DFT results

HISS predicts that the MgLa2HfO6 (11-20) surface (space group R-3, #148) (8.6 Å film) has an electron affinity of 1.53 eV.
DFT (PBEsol) gives Sc2Cu6Ge (space group C2/m, #12) a volume of 14.2 Å³ per atom.
HSE06 hybrid DFT predicts that a substitutional Ti impurity at the Zr site (11-fold site) in Hf2Zr7 (space group P-62m, #189) (1 in 21) (remark: doubtful: it includes the strain energy of another functional's geometry) has a substitution energy of 0.11 eV.
DFT (PBEsol) predicts that the low-temperature orthorhombic NaCN (001) surface (space group Pmmn, #59) (14.6 Å film) has an ionization potential of 7.05 eV.
HSE06 hybrid DFT predicts that a (001) slab of BiF2Cl (about 14 Å thick (on the ordered crystal's own axes), with H for the outermost F) has an electron affinity of 3.55 eV.
PET-MAD-S 1.6 (machine-learned potential) predicts that the HfGe (001) surface (space group Fm-3m, #225) (10.7 Å film) has a surface energy of 1.00 J/m².
DFT-LDA predicts that a substitutional Al impurity at the Ga site (site 2 of 3) in Sr2Au3Ga4Sb (space group C222, #21) (1 in 12) has a density of states within about 0.4 eV of the Fermi level of 0.369 states/eV per atom.
HSE06 hybrid DFT predicts that Cu2Zn3 (space group Fdd2, #43) (remark: doubtful: it includes the strain energy of another functional's geometry) has an energy of formation of -0.06 eV per atom. Measurements on Cu2Zn3 (phase not stated) find a formation enthalpy of -16 kcal/mol (298 K).
PET-OMat-S (machine-learned potential) gives FePd3Cu (space group C2/m, #12) a shear modulus (Hill average) of 63.89 GPa, a Young's modulus (Hill average) of 171.1 GPa, a Poisson's ratio (Hill average) of 0.339, a longitudinal speed of sound in a polycrystal of 4.956 km/s, a transverse speed of sound in a polycrystal of 2.446 km/s and an elastic Debye temperature of 342.1 K.
optB88-vdW predicts that a substitutional Ni impurity at the Zr site in Zr3O (space group P6322, #182) (1 in 18) (remark: doubtful: it includes the strain energy of another functional's geometry) has a substitution energy of 1.18 eV.
HSE06 hybrid DFT predicts that the (110) surface of Mg2ZnN2 (space group I4/mmm) (11.1 Å film) has a calculated band gap of 1.81 eV.
HSE06 hybrid DFT gives HfZr4TiN6 (space group P3m1) a density of states within about 0.4 eV of the Fermi level of 0.286 states/eV per atom.
HSE06 hybrid DFT gives a substitutional Te impurity at the Cd site in chalcopyrite CdSnP2 (1 in 8) (remark: doubtful: it includes the strain energy of another functional's geometry) a substitution energy of 2.71 eV.
r2SCAN meta-GGA predicts that a neutral Zn vacancy in Zn3InAlSe6 (space group R3, #146) (33-atom cell) has a calculated widest gap near the Fermi level of 1.225 eV and a calculated gap between filled and empty levels of 1.225 eV.
MACE-MPA-0+D3(BJ) (machine-learned potential) gives Ga2AlP2Sb (space group Cm, #8) an energy of formation of -0.33 eV per atom.
PET-OMat-S (machine-learned potential) predicts that ZrV3Ni8Ga4 (space group Pm-3m) has a shear modulus (Hill average) of 44.36 GPa, a Young's modulus (Hill average) of 122.7 GPa, a highest zone-centre vibration of the computed cell of 271.7 cm⁻¹, an energy of mixing from VNi2Ga and ZrNi2Ga in the Fm-3m structure of -0.403 meV/atom and a Poisson's ratio (Hill average) of 0.383.
DFT-LDA gives the (100) surface of BaCaLa (space group P4/nmm) (9.8 Å film) a density of states within about 0.2 eV of the Fermi level of 1.736 states/eV per atom.
HISS predicts that MgZn2V2O8 (space group C2/m, #12) has a bulk modulus of 136 GPa.
WC gives the Pt4Pd4Zn (110) surface (space group I4/mmm, #139) (17.4 Å film) a density of states within about 0.2 eV of the Fermi level of 1.248 states/eV per atom.
HSE06 hybrid DFT gives the clinopyroxene SrCoGe2O6 (001) surface (10.5 Å film) an electron affinity of 2.49 eV.
r2SCAN meta-GGA gives the CoV (110) surface (space group Pm-3m, #221) (8.1 Å film) (remark: doubtful) a work function of 4.37 eV.
HISS gives the RuAsSe (110) surface (space group P21/c, #14) (8.2 Å film) an electron affinity of 4.65 eV.
DFT (PBEsol) gives a substitutional Co impurity at the Ni site in Mo3Ni (space group Pm-3n, #223) (1 in 8) a density of states within about 0.4 eV of the Fermi level of 1.107 states/eV per atom.
HSE06 hybrid DFT predicts that a substitutional N impurity at the O site (site 2 of 3) in Ba2Ir3O8 (space group C2/m, #12) (1 in 16) has a substitution energy of 2.66 eV.